Calculated properties

An O atom (bonded to 1 In, 1 Ga and 1 Zn; 2.58 Å from the defect) at interstitial H (charge -1; as H on metal; nearest metals Zn at 1.6 Å, Ga at 1.8 Å, Ga at 2.7 Å, In at 3.1 Å and Ga at 3.3 Å) in amorphous InGaZnO₄ (a-InGaZnO₄) was studied in LAK on r2SCAN geometries (remark: such values missed their lab check; a learned potential made the glass; usually not the lowest form at this charge), where its quadrupole coupling C_Q of ¹⁷O equals 4.42 MHz.
Within RPBE//rev-vdW-DF2, the reaction IrF2* → IrF* + F* on Ir(111) is found to have an activation barrier from the adsorbed reactant of 0.22 eV.
a-In-Ga-Zn-O (In:Ga:Zn = 10:1:1) containing an O_i defect (at a site where it rests at charge 0 as a peroxide ion, with O bonded to In at 2.28 Å, In at 2.28 Å, and O bonded to Ga at 1.92 Å, In at 2.23 Å, In at 2.60 Å, Fermi level at the conduction band minimum, against ½O2) was studied in HSE06 hybrid DFT (remark: a learned potential made the glass; not checked against measurements, and a related check on crystals missed; a single hole may be bound too weakly; one site in one model; includes a lasting rearrangement of the glass), where its formation energy (charge -1) equals 0.68 eV.
Within ωB97M-V/SMD//B3LYP-D4 with 12 explicit outer waters plus a DLPNO-CCSD(T) correction found without them, the aqueous ligand exchange reaction [WOF₅(OH)]²⁻ + HF → [WOF₆]²⁻ + H₂O (remark: not checked against measurements, and ωB97M-V/SMD's mean absolute error on binding constants is 1.8 log units) is found to have a log10 of the equilibrium constant at 25 °C of 2.9.
CdHf in P4/nmm, tetragonal (r2SCAN lattice parameters and atomic positions) was studied in r2SCAN + spin-orbit coupling + Boltzmann transport with a constant mean free path (remark: not checked against measurements), where its transverse orbital magnetoresistance Δρ/ρ (averaged over three axes, with field times mean free path at 100 T nm) equals 1.1 %, its transverse orbital magnetoresistance Δρ/ρ (averaged over three axes, with field times mean free path at 1000 T nm) equals 41 %, its longitudinal orbital magnetoresistance Δρ/ρ (averaged over three axes, with field times mean free path at 100 T nm) equals 0.53 % and its longitudinal orbital magnetoresistance Δρ/ρ (averaged over three axes, with field times mean free path at 1000 T nm) equals 16 %.
the O adatom on Cp-covered Ru(0001) (1.9 Cp nm⁻²) (1.59 nm² of surface per periodic cell) was studied in rev-vdW-DF2, where its shortest bond from adsorbate O to surface Ru equals 2.00 Å.
Within HSE06-D3(BJ)//r2SCAN+rVV10, the reaction O-InMe2* + H2O + H2O → O-InMe(OH)* + CH4 + H2O (co-reactant's ligand exchange; following O-H* + InMe3 → O-InMe2* + CH4; the grafted In is bonded to one O and one OH of the surface) on α-cristobalite SiO2(101) with 4.9 single silanols per nm² (1.63 nm² cell) (remark: not checked against measurements) is found to have a co-adsorption energy of both molecules before reaction (negative if bound) of -1.30 eV, a reaction energy (from the separated reactants to the separated products) of -0.71 eV, a reaction energy (from the separated reactants to the separated products, at the best site found) of -0.87 eV, a reaction energy (from the separated reactants to the adsorbed products, before desorption) of -1.91 eV and a desorption energy of both gaseous products of 1.20 eV.
Mg and Ta co-doped wurtzite AlN (25% and 12.5% of cation sites, respectively) ((0001) film, equibiaxial strain +3%, one SQS realization, cell contents Al₃₀Mg₁₂Ta₆N₄₈) was studied in r2SCAN+rVV10, where its mean Born effective charge of N (perpendicular to c) equals -2.58 e and its mean Born effective charge of N (along c) equals -2.87 e.
Within PBEsol ΔSCF on r2SCAN+rVV10 geometries, an F atom (bonded to Xe) of intact adsorbed XeF2 on amorphous Al2O3 with 7.2 F per nm² (coverage 0.90 per nm²) (remark: its lab check passed, but had no case like this; one small patch, and a learned potential made the glass; the surface is metastable, as it has a lower form; at best metastable, as a reacted form is lower; less sure, as electrons probably drifted into a level that the hole pulls down) is found to have a core-level F 1s binding energy (from the vacuum level of the adsorbate-free surface, calibrated to one measured line) of 691.98 eV.
Within RPBE-D3//r2SCAN+rVV10, HNMe2 adsorbed on fluorinated wurtzite ZnO(10-10), with 11.9 F per nm² (0.75 intact molecules per nm²) (remark: not checked against measurements; the surface is metastable, as it has a lower form; a bond of the surface opens) is found to have an adsorption energy (negative if bound) of -1.47 eV.
gaseous PO2F⁺ (doublet, cation of: fluorodioxophosphorus) was studied in ωB97X-D3(BJ), where its highest Hirshfeld spin population on one O atom equals 0.84 and its Hirshfeld spin population on the F atom equals 0.02.
The etch step *AuCl2 + *Cl → AuCl3(g) (the Au is an adatom, and takes Cl from the terrace) on Au(111) with 5.2 Cl/nm² on the terrace (simulation cell with a 1.16 nm² cross-section parallel to the surface) was studied in rev-vdW-DF2//r2SCAN+rVV10 (remark: not checked against measurements), where its reaction energy (to the separated products) equals 3.03 eV, its reaction energy (to the adsorbed products, before desorption) equals 0.59 eV and its desorption energy of the gaseous product equals 2.44 eV.
Within binary-encounter-Bethe (BEB) theory on Hartree-Fock orbitals with an ωB97M-V threshold, gaseous YBr2 (name: yttrium dibromide) (remark: not checked against measurements; Hartree-Fock's electronic state may differ from DFT's) is found to have a peak total electron-impact ionization cross section of 12.9 Å² and an electron energy at the peak of the ionization cross section of 57 eV.
the reaction SiCl3OC(CH3)(CHC(CH3)(O))* → acac* + SiCl3* on Si-terminated CoSi2(111) (acac: acetylacetonate) was studied in optB88-vdW//rev-vdW-DF2 (remark: the same calculation in rev-vdW-DF2 missed its lab check; a lower, chelated state may have been missed; DFT didn't follow the whole path), where its activation barrier from the adsorbed reactant equals 1.37 eV.
Within harmonic transition-state theory on RPBE//rev-vdW-DF2, the reaction AlH3(N(CH3)3)* → AlH3* + N(CH3)3* on Al-terminated θ-CuAl2(001) precovered with 21.9 Cu per nm² (1.46 nm² of surface per periodic cell) (remark: the layer has a lower arrangement that the search missed; the barrier may be far too high, as the path may not begin at the reactant's lowest pose; the surface itself rearranges; counts from the reactant's rearranged layer; the top may be too high, as its layer is in a higher form than the reactant's; the layer is metastable; may be too fast, as any rise to the separated fragments isn't counted) is found to have a log10 of the reaction probability per collision from the gas (300 °C) of -4.6.
a silicon dangling bond back-bonded to three carbon atoms near the interface of Al₂O₃ with the (0001) face of 4H-SiC (0.9 Å into the 4H-SiC from interface 1, the Si face, (0001), of 4H-SiC against Al2O3, total charge +1, reaction: among the atoms of Si-H + H in a bond of the channel, a step that breaks C-H, Si-H and Al-O and forms O-H) was studied in HISS (remark: one path at one site in one model; an end point may not be fully relaxed; the path dips below its end; not checked against measurements), where its reaction energy (final less initial state) equals -1.62 eV.